{"formula": "rhombohedral TiMg2GeO6", "sg": "No. 146", "case": "F interstitial", "xc": "r2SCAN, against HSE06's band edges", "defect donor level below the conduction band edge [eV]": 2.60, "acceptor ionisation energy (EA − EV) [eV]": 2.44, "depth of the defect's deepest level from the nearer band edge [eV]": 2.44}
{"formula": "orthorhombic TaCuN2", "sg": "No. 33", "xc": "HSE", "magnetization M [μB per atom]": 0.00}
{"formula": "monoclinic ZnCu3LiSi2S7", "sg": "No. 9", "case": "(010) surface plane", "xc": "r²SCAN", "surface energy γ [J/m2]": 0.56}
{"formula": "tetragonal Cd2Nd2Ba2H", "sg": "No. 82", "xc": "GGA-PBEsol", "volumetric mass density [g/cm3]": 6.10, "E_hull (compound itself excluded from the hull) [meV per atom]": 51, "DOS at the Fermi level [per eV per atom]": 0.88}
{"formula": "LiMgB3C3", "sg": "P6322", "case": "(0001) surface", "xc": "band alignment in G0W0 (on r2SCAN's bands)", "G₀W₀ ionisation potential (IP) [eV]": 4.05, "E_vac − E_CBM (G0W0, most stable face) [eV]": 2.20}
{"formula": "Rb12U5IBr36", "sg": "P-1", "xc": "r2SCAN+U", "remark": "the magnetic order is undecided", "max. atomic moment [μB]": 1.96, "magnetization [T]": 0.04, "min(E_non-FM) − EFM [meV per magnetic atom]": 0.0}
{"formula": "hexagonal WFeN2", "sg": "No. 194", "xc": "r²SCAN", "cell volume per atom [A^3/atom]": 9.8}
{"formula": "hexagonal Sn6SiO8", "sg": "No. 186", "xc": "r²SCAN", "formation energy [eV atom⁻¹]": -1.68}